DFT results

a regular C-C bond with added NH near the interface of SiO2 on the polar faces of 4H-SiC (model 4), 1.1 Å into the 4H-SiC from interface 1, the Si face, (0001), of 4H-SiC against SiO2 / r²SCAN (remark: one site in one model; a lower structure may be missing; the defect moves or rebonds away from this site; not checked against measurements) / passivation reaction energy (negative if exothermic) exchanging atoms with N2 molecules and H2 molecules (Fermi level at mid-gap of 4H-SiC) -0.01 eV / passivation reaction energy (negative if exothermic) from NH3, releasing H2 (Fermi level at mid-gap of 4H-SiC) 0.98 eV